At the rev-vdW-DF2 level, BeB2CN4 (P1, triclinic) shows a density ρ of 2.29 g/cm³ and an energy relative to competing phases of 59 meV per atom.